compound; space group; theory; remark; ΔH_mix relative to BiVO4 (I41/a) and SbVO4 (I41/a) [meV per atom]
BiSbV2O8; I-4; DFT (r2SCAN); doubtful: the cell and its end members may not have kept one structure; 2.474